Simulation summary

Within a test of r2SCAN+U+rVV10's magnetic order (no splitting calculated), trigonal FeZrCl$_6$ [P$\bar{3}$1c, #163] is found to have a mean altermagnetic spin-splitting energy calculated with the HSE06 hybrid functional of 0.000 eV.

monoclinic Lu$_2$Sc$_5$Cr$_3$N$_{10}$ [C2, #5] was studied in a study of an altermagnet's splitting in HSE06 (with r2SCAN+rVV10's k-mesh correction) (remark: from a coarse k-mesh), where its mean altermagnetic spin-splitting energy calculated with the HSE06 hybrid functional equals 0.055 eV.

Within a study of an altermagnet's splitting in HSE06 (with r2SCAN+U's k-mesh correction), orthorhombic TiRuO$_4$ [Pbcn, #60] (remark: from a coarse k-mesh) is found to have a mean altermagnetic spin-splitting energy calculated with the HSE06 hybrid functional of 0.086 eV.

Within a test of r2SCAN+U's magnetic order (no splitting calculated), triclinic Fe$_2$B$_2$O$_5$ [P$\bar{1}$, #2] is found to have a mean altermagnetic spin-splitting energy calculated with the HSE06 hybrid functional of 0.000 eV.